{"compound": "O-site N near the a-Al2O3/a-InGaZn4O7 interface", "system": "layer: amorphous Al2O3, distance from interface 1: 0.0 Å, bonded atoms: 2 Al + 2 Zn", "method": "DFT-r2SCAN", "remark": "one site in one model; one charge is only metastable; the glass itself may hold the carrier; a lower electronic state wasn't relaxed; includes a wider rearrangement of the stack; the same calculation in HSE06 missed its lab check", "(+3/+2) charge transition level above the a-InGaZn4O7 VBM [eV]": -0.23}